Relaxed structures from a DFT study of Tc on Ga's site in GaP (F-43m)

They can include metastable forms and reference structures, such as a clean host or a free molecule. Learned potentials proposed many of the starting structures, and made any amorphous part.

A periodic cell (Ga127P128Tc, charge +1, net moment 1 μB), relaxed in DD-r2SCAN (10.7% exact exchange):
256
Lattice="-10.888 10.888 10.888 10.888 -10.888 10.888 10.888 10.888 -10.888" pbc="T T T"
Ga 10.865 8.156 -8.157
Ga 8.157 10.856 -8.158
P 6.802 6.803 -6.802
P 9.527 9.525 -6.795
P 6.816 12.252 -6.817
Ga 5.44 5.441 -5.44
Ga 10.882 5.443 -5.445
Ga 8.159 8.16 -5.435
Ga 13.604 8.167 -5.443
Ga 5.448 10.883 -5.449
P 6.801 4.081 -4.081
P 12.248 4.085 -4.086
P 4.081 6.804 -4.081
P 9.526 6.803 -4.081
P 6.804 9.527 -4.081
P 4.089 12.248 -4.089
Ga 5.445 2.721 -2.716
Ga 10.887 2.723 -2.723
Ga 16.323 2.728 -2.729
Ga 2.719 5.449 -2.719
Ga 8.163 5.441 -2.719
Ga 13.607 5.447 -2.724
Ga 5.441 8.165 -2.72
Ga 10.886 8.165 -2.719
Ga 2.725 10.887 -2.725
Ga 8.165 10.887 -2.719
Ga 5.447 13.607 -2.725
Ga 2.729 16.323 -2.729
P 6.808 1.362 -1.36
P 12.247 1.362 -1.362
P 17.683 1.363 -1.36
P 4.077 4.081 -1.361
P 9.527 4.083 -1.361
P 14.968 4.085 -1.362
P 1.36 6.81 -1.36
P 6.801 6.803 -1.361
P 12.248 6.805 -1.36
P 4.083 9.528 -1.361
P 9.526 9.526 -1.36
P 1.362 12.247 -1.363
P 6.805 12.249 -1.36
P 4.084 14.967 -1.363
P 1.363 17.683 -1.363
P 1.323 1.337 -1.323
Tc -0.001 0 0
Ga 5.454 0 0
Ga 10.887 0 0
Ga 16.32 0 0
Ga 2.731 2.732 0.022
Ga 8.169 2.723 0.002
Ga 13.606 2.723 -0.001
Ga 5.442 5.445 0.006
Ga 10.887 5.444 0
Ga -0.001 5.454 0
Ga 2.722 8.17 0.002
Ga 8.164 8.165 0.001
Ga -0.001 10.888 0
Ga 5.444 10.888 0
Ga 2.722 13.606 -0.001
Ga -0.001 16.322 0
Ga 5.442 16.331 -0.006
P -1.324 1.337 1.323
P 1.323 20.439 1.323
P 6.808 -1.362 1.361
P 12.247 -1.362 1.362
P 4.092 1.363 1.36
P 9.527 1.362 1.362
P 14.967 1.362 1.361
P 1.363 4.093 1.363
P 6.806 4.085 1.362
P 12.248 4.083 1.361
P -1.361 6.81 1.361
P 4.084 6.809 1.363
P 9.526 6.805 1.361
P 1.362 9.529 1.363
P 6.805 9.527 1.361
P -1.364 12.247 1.363
P 4.083 12.248 1.361
P 1.36 14.966 1.361
P -1.364 17.683 1.363
P 4.077 17.695 1.362
Ga 10.887 -2.723 2.724
Ga 16.323 -2.728 2.729
Ga 2.73 0.032 2.73
Ga 8.168 0.001 2.722
Ga 13.606 -0.001 2.722
Ga 0.022 2.732 2.731
Ga 5.452 2.728 2.729
Ga 10.888 2.723 2.724
Ga 16.33 2.721 2.716
Ga -2.72 5.449 2.719
Ga 8.168 5.447 2.724
Ga 13.612 5.441 2.72
Ga 2.729 5.453 2.729
Ga 0.001 8.17 2.723
Ga 5.447 8.169 2.725
Ga 10.889 8.165 2.719
Ga -2.726 10.887 2.725
Ga 2.725 10.889 2.725
Ga 8.165 10.889 2.719
Ga -0.002 13.606 2.723
Ga 5.441 13.611 2.72
Ga -2.73 16.323 2.729
Ga 2.719 16.327 2.719
P 6.801 -4.081 4.081
P 12.248 -4.086 4.086
P 4.071 -1.364 4.071
P 9.527 -1.361 4.083
P 14.968 -1.361 4.084
P 1.36 1.363 4.093
P 6.806 1.361 4.084
P 12.248 1.361 4.083
P -1.362 4.081 4.077
P 4.085 4.085 4.086
P 9.527 4.085 4.086
P 14.974 4.081 4.081
P -4.082 6.804 4.082
P 1.362 6.809 4.085
P 6.807 6.807 4.086
P 12.249 6.803 4.081
P -1.362 9.528 4.083
P 4.089 9.528 4.089
P 9.527 9.526 4.08
P -4.09 12.248 4.089
P 1.36 12.248 4.083
P 6.804 12.249 4.081
P -1.363 14.967 4.085
P 4.081 14.972 4.082
P 1.361 17.695 4.077
Ga 5.44 -5.441 5.441
Ga 10.882 -5.443 5.445
Ga 8.163 -2.719 5.441
Ga 13.607 -2.723 5.447
Ga 5.439 0.005 5.439
Ga 10.887 0 5.444
Ga -2.717 2.721 5.445
Ga 8.168 2.723 5.447
Ga 13.612 2.719 5.441
Ga -5.441 5.441 5.441
Ga 0.005 5.445 5.443
Ga 5.447 5.447 5.448
Ga 10.893 5.443 5.445
Ga -2.72 8.165 5.442
Ga 2.724 8.169 5.448
Ga 8.171 8.167 5.443
Ga -5.45 10.883 5.449
Ga -0.001 10.888 5.445
Ga 5.448 10.893 5.449
Ga -2.725 13.607 5.448
Ga 2.719 13.611 5.442
Ga -0.001 0 5.455
Ga 2.728 2.728 5.453
P 6.802 -6.803 6.803
P 12.249 -6.807 6.811
P 4.08 -4.081 6.802
P 9.525 -4.079 6.804
P 1.36 -1.362 6.808
P 6.798 -1.36 6.799
P 12.248 -1.36 6.805
P -1.361 1.362 6.808
P 4.083 1.361 6.807
P 9.526 1.36 6.805
P -4.081 4.081 6.802
P 1.361 4.085 6.807
P 6.806 4.084 6.807
P 12.25 4.079 6.804
P -6.803 6.803 6.803
P -1.361 6.802 6.802
P 4.086 6.807 6.807
P 9.526 6.807 6.811
P -4.082 9.527 6.805
P 1.36 9.527 6.805
P 6.816 9.524 6.817
P 12.248 9.525 6.796
P -1.361 12.249 6.805
P 4.08 12.249 6.805
P -6.817 12.252 6.817
Ga 10.865 -8.156 8.157
Ga 8.158 -5.435 8.159
Ga 5.44 -2.719 8.164
Ga 10.886 -2.718 8.165
Ga 2.722 0.001 8.169
Ga 8.162 0.001 8.163
Ga 0.001 2.723 8.169
Ga 5.446 2.723 8.168
Ga 10.889 2.718 8.165
Ga -2.72 5.441 8.164
Ga 2.724 5.447 8.169
Ga 8.168 5.439 8.169
Ga -5.436 8.16 8.159
Ga 0 8.165 8.165
Ga 5.442 8.167 8.172
Ga 10.91 8.156 8.157
Ga -8.159 10.856 8.158
Ga -2.72 10.887 8.166
Ga 2.718 10.889 8.166
Ga 8.157 10.92 8.158
P 9.524 -6.795 9.525
P 6.803 -4.079 9.525
P 4.082 -1.361 9.528
P 9.524 -1.359 9.525
P 1.361 1.362 9.528
P 6.804 1.36 9.527
P -1.362 4.083 9.528
P 4.085 4.085 9.527
P 9.527 4.078 9.528
P -4.082 6.803 9.526
P 1.36 6.805 9.527
P 6.81 6.807 9.527
P -6.796 9.525 9.528
P -1.361 9.526 9.526
P 4.079 9.526 9.528
P 9.564 9.551 9.565
Ga 8.156 -8.156 10.866
Ga 5.444 -5.443 10.882
Ga 2.723 -2.723 10.887
Ga 8.165 -2.718 10.887
Ga -0.001 0 10.888
Ga 5.443 0 10.888
Ga -2.724 2.723 10.887
Ga 2.723 2.723 10.889
Ga 8.165 2.718 10.89
Ga -0.001 5.444 10.888
Ga 5.444 5.443 10.894
Ga -8.157 8.156 10.866
Ga -2.719 8.165 10.887
Ga 2.718 8.165 10.89
Ga 8.156 8.156 10.91
P 6.81 -6.807 12.25
P 4.085 -4.085 12.249
P 1.361 -1.362 12.248
P 6.804 -1.36 12.249
P -1.362 1.362 12.248
P 4.082 1.361 12.249
P -4.087 4.085 12.249
P 1.36 4.083 12.249
P -1.361 6.805 12.249
P 6.795 9.525 12.248
P 6.803 4.079 12.251
P 4.08 6.803 12.25
Ga 5.446 -2.723 13.608
Ga 2.722 -0.001 13.607
Ga -0.002 2.723 13.607
Ga 5.44 2.719 13.613
Ga -2.725 5.447 13.608
Ga 2.719 5.441 13.612
Ga -5.443 8.167 13.604
P 4.083 -1.361 14.969
P 1.36 1.362 14.968
P -1.362 4.085 14.969
P 4.08 4.081 14.974
Ga 2.728 -2.728 16.324
Ga -0.001 0 16.321
Ga -2.729 2.728 16.324
Ga 2.716 2.721 16.331
P -1.361 1.363 17.684

A periodic cell (Ga127P128Tc), relaxed in DD-r2SCAN (10.7% exact exchange):
256
Lattice="-10.888 10.888 10.888 10.888 -10.888 10.888 10.888 10.888 -10.888" pbc="T T T"
Ga 10.882 8.171 -8.171
Ga 8.17 10.883 -8.171
P 6.804 6.805 -6.804
P 12.248 6.81 -6.81
P 9.525 9.526 -6.803
P 6.809 12.248 -6.81
Ga 5.443 5.444 -5.443
Ga 10.886 5.447 -5.446
Ga 8.165 8.165 -5.443
Ga 5.446 10.886 -5.446
P 6.803 4.082 -4.082
P 12.248 4.085 -4.085
P 4.081 6.803 -4.082
P 9.526 6.805 -4.082
P 6.804 9.526 -4.082
P 4.085 12.249 -4.085
Ga 5.442 2.721 -2.72
Ga 10.887 2.723 -2.723
Ga 16.331 2.723 -2.722
Ga 2.72 5.443 -2.72
Ga 8.165 5.443 -2.721
Ga 13.609 5.445 -2.722
Ga 5.442 8.165 -2.721
Ga 10.887 8.166 -2.722
Ga 2.722 10.888 -2.723
Ga 8.165 10.888 -2.722
Ga 5.444 13.61 -2.723
Ga 2.722 16.331 -2.722
P 6.804 1.361 -1.36
P 12.248 1.362 -1.361
P 17.69 1.362 -1.362
P 4.078 4.078 -1.36
P 9.526 4.083 -1.361
P 14.97 4.083 -1.362
P 1.36 6.805 -1.36
P 6.802 6.803 -1.36
P 12.248 6.805 -1.361
P 4.082 9.527 -1.361
P 9.526 9.526 -1.361
P 1.361 12.249 -1.361
P 6.805 12.249 -1.361
P 4.083 14.97 -1.362
P 1.361 17.691 -1.362
P 1.324 1.324 -1.324
Tc -0.001 0 0
Ga 5.443 0 0
Ga 10.887 0 0
Ga 16.332 0 0
Ga 2.717 2.717 0.005
Ga 8.165 2.722 0
Ga 13.61 2.722 0
Ga -0.001 5.443 0
Ga 5.441 5.441 0.002
Ga 10.887 5.444 0
Ga 2.721 8.166 0
Ga 8.164 8.165 0
Ga -0.001 10.888 0
Ga 5.443 10.888 0
Ga 2.721 13.61 0
Ga -0.001 16.333 0
P 1.324 -1.324 1.324
P -1.325 1.324 1.324
P 6.804 -1.361 1.361
P 12.248 -1.362 1.362
P 17.69 -1.362 1.362
P 4.084 1.362 1.362
P 9.526 1.362 1.362
P 14.97 1.361 1.361
P 1.361 4.085 1.362
P 6.805 4.083 1.362
P 12.248 4.083 1.361
P -1.361 6.805 1.361
P 4.083 6.806 1.362
P 9.527 6.805 1.361
P 1.361 9.527 1.362
P 6.805 9.527 1.361
P -1.362 12.249 1.362
P 4.082 12.249 1.361
P 1.36 14.971 1.361
P -1.363 17.691 1.362
Ga 5.442 -2.721 2.721
Ga 10.887 -2.723 2.723
Ga 16.331 -2.723 2.723
Ga 2.717 0.005 2.717
Ga 8.165 0 2.722
Ga 13.61 0 2.722
Ga 0.004 2.717 2.717
Ga 5.444 2.723 2.723
Ga 10.887 2.723 2.723
Ga 16.333 2.721 2.721
Ga -2.721 5.443 2.721
Ga 2.722 5.445 2.723
Ga 8.166 5.445 2.723
Ga 13.61 5.443 2.722
Ga 0 8.166 2.722
Ga 5.444 8.166 2.723
Ga 10.888 8.166 2.722
Ga -2.724 10.888 2.723
Ga 2.722 10.888 2.723
Ga 8.165 10.888 2.722
Ga -0.001 13.61 2.722
Ga 5.442 13.611 2.722
Ga -2.723 16.331 2.723
Ga 2.72 16.333 2.721
P 6.803 -4.082 4.082
P 12.248 -4.085 4.085
P 4.078 -1.36 4.078
P 9.526 -1.361 4.083
P 14.97 -1.362 4.084
P 1.361 1.362 4.085
P 6.805 1.362 4.084
P 12.248 1.361 4.083
P -1.361 4.078 4.078
P 4.083 4.083 4.084
P 9.527 4.085 4.085
P 14.972 4.082 4.082
P -4.083 6.803 4.082
P 1.361 6.806 4.084
P 6.805 6.806 4.085
P 12.249 6.805 4.083
P -1.361 9.527 4.083
P 4.085 9.527 4.085
P 9.527 9.527 4.083
P -4.086 12.249 4.085
P 1.36 12.249 4.083
P 6.804 12.25 4.083
P -1.362 14.97 4.084
P 4.081 14.973 4.082
Ga 5.443 -5.444 5.444
Ga 10.886 -5.447 5.447
Ga 2.72 -2.721 5.443
Ga 8.165 -2.722 5.443
Ga 13.609 -2.723 5.445
Ga -0.001 0 5.443
Ga 5.441 0.002 5.442
Ga 10.887 0 5.444
Ga -2.721 2.721 5.443
Ga 2.722 2.723 5.445
Ga 8.166 2.723 5.445
Ga 13.61 2.722 5.443
Ga -5.444 5.444 5.444
Ga 0.001 5.441 5.442
Ga 5.444 5.444 5.445
Ga 10.889 5.447 5.447
Ga -2.722 8.165 5.443
Ga 2.722 8.166 5.445
Ga 8.167 8.167 5.445
Ga -5.447 10.886 5.447
Ga -0.001 10.888 5.444
Ga 5.446 10.89 5.447
Ga -2.723 13.61 5.445
Ga 2.721 13.611 5.443
P 6.804 -6.805 6.805
P 12.248 -6.81 6.81
P 4.081 -4.082 6.804
P 9.526 -4.082 6.805
P 1.36 -1.361 6.805
P 6.802 -1.361 6.803
P 12.248 -1.361 6.805
P -1.361 1.361 6.805
P 4.083 1.362 6.806
P 9.527 1.361 6.805
P -4.083 4.082 6.804
P 1.361 4.083 6.806
P 6.805 4.085 6.806
P 12.249 4.082 6.805
P -6.805 6.805 6.805
P -1.361 6.803 6.803
P 4.084 6.806 6.806
P 9.527 6.81 6.81
P -4.083 9.526 6.805
P 1.36 9.527 6.805
P 6.809 9.528 6.81
P -6.81 12.248 6.81
P -1.362 12.249 6.805
P 4.082 12.25 6.805
Ga 10.882 -8.171 8.171
Ga 8.165 -5.443 8.166
Ga 5.442 -2.722 8.166
Ga 10.887 -2.722 8.166
Ga 2.721 0 8.166
Ga 8.164 0 8.165
Ga 0 2.722 8.166
Ga 5.444 2.723 8.167
Ga 10.888 2.722 8.166
Ga -2.722 5.443 8.165
Ga 2.722 5.445 8.167
Ga 8.167 5.445 8.168
Ga -5.444 8.165 8.166
Ga -0.001 8.165 8.165
Ga 5.445 8.167 8.168
Ga 10.893 8.171 8.171
Ga -8.171 10.883 8.171
Ga -2.723 10.888 8.166
Ga 2.722 10.888 8.166
Ga 8.17 10.893 8.171
P 9.525 -6.803 9.526
P 6.804 -4.082 9.526
P 4.082 -1.361 9.527
P 9.526 -1.361 9.527
P 1.361 1.362 9.527
P 6.805 1.361 9.527
P -1.361 4.083 9.527
P 4.085 4.085 9.528
P 9.527 4.083 9.528
P -4.083 6.805 9.526
P 1.36 6.805 9.527
P 6.809 6.81 9.528
P -6.804 9.526 9.526
P -1.362 9.526 9.527
P 4.082 9.527 9.528
P 9.563 9.564 9.564
Ga 8.17 -8.171 10.883
Ga 5.446 -5.447 10.887
Ga 2.722 -2.723 10.888
Ga 8.165 -2.722 10.888
Ga -0.001 0 10.888
Ga 5.443 0 10.888
Ga -2.724 2.723 10.888
Ga 2.722 2.723 10.888
Ga 8.165 2.722 10.888
Ga -5.447 5.447 10.887
Ga -0.001 5.444 10.888
Ga 5.446 5.447 10.89
Ga -8.171 8.171 10.883
Ga -2.723 8.166 10.888
Ga 2.722 8.166 10.888
Ga 8.17 8.171 10.893
P 6.809 -6.81 12.249
P 4.085 -4.085 12.249
P 1.361 -1.362 12.249
P 6.805 -1.361 12.249
P -1.362 1.362 12.249
P 4.082 1.361 12.249
P -4.086 4.085 12.249
P 1.36 4.083 12.249
P -6.81 6.81 12.249
P -1.362 6.805 12.249
P 6.804 4.082 12.25
P 4.082 6.805 12.25
Ga 5.444 -2.723 13.61
Ga 2.721 0 13.61
Ga -0.001 2.722 13.61
Ga 5.442 2.722 13.611
Ga -2.723 5.445 13.61
Ga 2.721 5.443 13.611
P 4.083 -1.362 14.971
P 1.36 1.361 14.971
P -1.362 4.083 14.971
P 4.081 4.082 14.973
Ga 2.722 -2.723 16.332
Ga -0.001 0 16.333
Ga -2.723 2.723 16.332
Ga 2.72 2.721 16.333
P 1.361 -1.362 17.691
P -1.363 1.362 17.691

A periodic cell (Ga127P128Tc, charge -1, net moment 1 μB), relaxed in DD-r2SCAN (10.7% exact exchange):
256
Lattice="-10.888 10.888 10.888 10.888 -10.888 10.888 10.888 10.888 -10.888" pbc="T T T"
P 12.152 9.57 -9.57
P 9.567 12.152 -9.567
Ga 10.896 8.172 -8.172
Ga 8.169 10.896 -8.17
P 6.806 6.806 -6.806
P 12.247 6.798 -6.798
P 9.522 9.523 -6.805
P 6.796 12.248 -6.796
Ga 10.885 10.885 -5.455
Ga 5.447 5.447 -5.447
Ga 10.891 5.441 -5.441
Ga 8.169 8.17 -5.446
Ga 13.609 8.163 -5.448
Ga 5.439 10.892 -5.44
Ga 8.162 13.609 -5.447
P 6.81 4.086 -4.086
P 12.249 4.078 -4.078
P 4.086 6.811 -4.086
P 9.528 6.805 -4.082
P 6.804 9.529 -4.082
P 4.077 12.25 -4.077
Ga 5.446 2.727 -2.727
Ga 10.888 2.719 -2.719
Ga 16.34 2.715 -2.715
Ga 2.726 5.447 -2.727
Ga 8.169 5.446 -2.723
Ga 13.612 5.442 -2.72
Ga 5.446 8.17 -2.722
Ga 10.89 8.167 -2.724
Ga 2.718 10.889 -2.719
Ga 8.166 10.891 -2.724
Ga 5.441 13.613 -2.72
Ga 2.714 16.341 -2.714
P 1.406 1.403 -1.404
P 6.802 1.362 -1.361
P 12.25 1.359 -1.359
P 17.698 1.359 -1.359
P 4.103 4.104 -1.366
P 9.526 4.082 -1.359
P 14.973 4.081 -1.36
P 1.361 6.803 -1.361
P 6.813 6.814 -1.361
P 12.249 6.805 -1.36
P 4.082 9.527 -1.359
P 9.529 9.53 -1.362
P 6.804 12.25 -1.36
P 1.359 12.25 -1.359
P 4.08 14.974 -1.36
P 1.359 17.699 -1.359
Tc 0.057 0.06 -0.059
Ga 5.432 0.002 -0.002
Ga 10.886 0.001 0
Ga 16.343 -0.003 0.003
Ga 2.735 2.735 -0.019
Ga 8.162 2.722 0
Ga 13.612 2.721 0.003
Ga 19.084 2.686 0.02
Ga 0.002 5.432 -0.002
Ga 10.888 5.444 0.002
Ga 16.34 5.434 0.003
Ga 5.454 5.455 -0.002
Ga 2.721 8.162 0
Ga 8.171 8.171 0.001
Ga 0 10.887 0
Ga 5.443 10.888 0.002
Ga 2.72 13.613 0.003
Ga -0.003 16.344 0.003
Ga 2.686 19.086 0.019
P 6.799 -1.36 1.36
P 12.249 -1.358 1.358
P 17.693 -1.366 1.366
P 4.073 1.361 1.358
P 9.525 1.362 1.362
P 14.973 1.361 1.361
P 1.36 4.073 1.357
P 6.803 4.084 1.363
P 12.249 4.083 1.363
P 17.703 4.07 1.359
P -1.36 6.8 1.36
P 4.083 6.804 1.363
P 9.527 6.806 1.363
P 14.974 6.8 1.361
P 1.361 9.525 1.362
P 6.805 9.528 1.363
P 4.082 12.249 1.363
P -1.359 12.25 1.358
P 1.36 14.974 1.361
P -1.366 17.694 1.366
P 4.069 17.704 1.359
Ga 5.436 -2.721 2.722
Ga 10.887 -2.717 2.717
Ga 16.333 -2.718 2.719
Ga 2.686 -0.019 2.691
Ga 8.16 -0.001 2.721
Ga 13.612 0.002 2.722
Ga -0.02 2.686 2.691
Ga 5.434 2.715 2.716
Ga 10.886 2.724 2.725
Ga 16.335 2.721 2.726
Ga -2.722 5.436 2.722
Ga 2.714 5.434 2.715
Ga 8.164 5.443 2.724
Ga 13.608 5.445 2.726
Ga -0.002 8.161 2.721
Ga 5.443 8.165 2.724
Ga 10.886 8.167 2.727
Ga -2.717 10.887 2.717
Ga 2.723 10.886 2.725
Ga 8.167 10.887 2.727
Ga 0.002 13.613 2.721
Ga 5.445 13.609 2.726
Ga -2.719 16.335 2.719
Ga 2.721 16.336 2.725
P 6.801 -4.082 4.082
P 12.249 -4.074 4.075
P 4.069 -1.359 4.072
P 9.524 -1.361 4.083
P 14.97 -1.359 4.084
P 1.359 1.359 4.077
P 6.801 1.361 4.082
P 12.248 1.362 4.084
P -1.359 4.07 4.072
P 4.08 4.08 4.082
P 9.527 4.086 4.088
P 14.97 4.084 4.084
P -4.083 6.802 4.082
P 1.36 6.801 4.082
P 6.805 6.806 4.086
P 12.248 6.807 4.087
P -1.361 9.525 4.082
P 4.086 9.527 4.088
P 9.528 9.528 4.089
P -4.074 12.25 4.074
P 1.361 12.249 4.084
P 6.806 12.249 4.087
P -1.36 14.971 4.084
P 4.083 14.971 4.084
Ga 5.446 -5.447 5.447
Ga 10.89 -5.433 5.434
Ga 8.163 -2.723 5.445
Ga 13.61 -2.718 5.442
Ga 5.434 -0.003 5.436
Ga 10.886 0 5.444
Ga 2.714 2.715 5.436
Ga 8.162 2.721 5.443
Ga 13.608 2.725 5.446
Ga -5.448 5.446 5.447
Ga -0.004 5.434 5.436
Ga 5.44 5.441 5.442
Ga -2.724 8.164 5.445
Ga 2.72 8.162 5.443
Ga -5.433 10.89 5.433
Ga -0.001 10.887 5.444
Ga -2.719 13.611 5.442
Ga 2.724 13.608 5.446
Ga 10.884 5.452 5.454
Ga 8.166 8.167 5.452
Ga 5.452 10.885 5.454
P 6.806 -6.808 6.808
P 12.254 -6.785 6.785
P 4.083 -4.084 6.805
P 9.524 -4.084 6.805
P 1.36 -1.361 6.802
P 6.8 -1.361 6.802
P 12.247 -1.361 6.806
P -1.362 1.361 6.802
P 4.08 1.36 6.803
P 9.525 1.361 6.806
P -4.084 4.084 6.806
P 1.36 4.081 6.803
P 6.804 4.083 6.805
P 12.248 4.086 6.808
P -6.808 6.807 6.808
P -1.361 6.8 6.802
P 4.082 6.804 6.805
P 9.529 6.816 6.818
P -4.085 9.525 6.805
P 1.361 9.526 6.805
P 6.815 9.529 6.818
P -1.362 12.247 6.806
P 4.085 12.248 6.807
P -6.784 12.254 6.784
Ga 10.907 -8.153 8.153
Ga 8.172 -5.454 8.173
Ga 5.445 -2.726 8.167
Ga 10.887 -2.726 8.166
Ga 2.72 -0.002 8.163
Ga 8.163 -0.002 8.165
Ga -0.003 2.721 8.163
Ga 5.441 2.72 8.164
Ga 10.885 2.725 8.168
Ga -2.726 5.445 8.167
Ga 2.72 5.442 8.164
Ga 8.162 5.448 8.167
Ga -5.454 8.173 8.173
Ga -0.002 8.164 8.164
Ga 5.447 8.163 8.167
Ga 10.868 8.198 8.202
Ga -8.152 10.907 8.152
Ga -2.726 10.888 8.166
Ga 2.724 10.886 8.167
Ga 8.196 10.869 8.202
P 9.53 -6.815 9.527
P 6.806 -4.087 9.527
P 4.082 -1.362 9.527
P 9.525 -1.363 9.527
P 1.359 1.359 9.526
P 6.804 1.361 9.527
P -1.363 4.083 9.527
P 4.077 4.078 9.526
P 9.526 4.086 9.528
P -4.087 6.807 9.527
P 1.36 6.804 9.527
P 6.797 6.797 9.529
P -6.815 9.531 9.527
P -1.363 9.526 9.527
P 4.085 9.527 9.528
P 9.568 9.569 9.624
Ga 2.723 -2.724 10.89
Ga 8.167 -2.727 10.889
Ga 0 0.001 10.889
Ga 5.444 -0.001 10.888
Ga -2.725 2.724 10.89
Ga 2.718 2.719 10.888
Ga 8.166 2.725 10.886
Ga -0.002 5.444 10.888
Ga 5.44 5.44 10.884
Ga -5.454 5.452 10.892
Ga -2.728 8.167 10.889
Ga 2.724 8.167 10.886
Ga 8.17 8.171 10.88
P 6.805 -1.363 12.249
P 4.082 1.359 12.249
P -4.088 4.086 12.249
P 1.359 4.082 12.249
P 6.804 4.083 12.247
P -1.364 6.806 12.249
P 4.082 6.805 12.248
P 1.361 -1.362 12.251
P -1.363 1.362 12.251
Ga 5.443 -2.724 13.612
Ga 2.721 0 13.614
Ga -0.001 2.722 13.614
Ga 5.446 2.723 13.607
Ga -2.725 5.443 13.612
Ga 2.722 5.446 13.607
P 4.083 -1.363 14.972
P 1.361 1.361 14.974
P -1.364 4.084 14.973
P 4.086 4.086 14.966
Ga 2.714 -2.715 16.342
Ga 0.002 0.002 16.344
Ga -2.716 2.715 16.342
Ga 2.727 2.727 16.329
P 1.361 -1.357 17.703
P -1.358 1.361 17.703
